Simulation summary

crystal  space group  system  theory  result
Pt5ZnAs  P4/mmm  neutral native platinum interstitial (Pt_i), 28 atoms per supercell, pure elements as reference  DFT-r2SCAN  formation energy 2.4 eV
ZnScAlSnN4  Pm  -  DFT-PBEsol  density 5.050 g/cm³; mean distance to the nearest neighbour 1.983 Å; lattice constant a 5.305 Å; lattice constant b 3.331 Å; lattice constant c 5.807 Å; β of the conventional cell 90.11 °